{"formula": "hydroxylated monoclinic HfO2(-111) surface (2.3 terminal OH/nm², 2.3 bridging OH/nm²)", "case": "surface Hf atom (bonded to 6 O, and to F of the adsorbate; 1.5 Å below the adsorbate-free surface's top heavy atom; one of 2 alike) beside reacted F2 (split into 2 × F (on Hf)), surface coverage 0.76 nm⁻²", "xc": "HSE06 ΔSCF on r²SCAN+rVV10 geometries", "remark": "its lab check passed, but had no case like this; its calibration, in a metal, may not carry over; other products may be lower; less sure for a transition metal in a compound", "Hf 4f7/2 binding energy (referenced to the vacuum level of the adsorbate-free surface, calibrated to one measured line) [eV]": 21.42}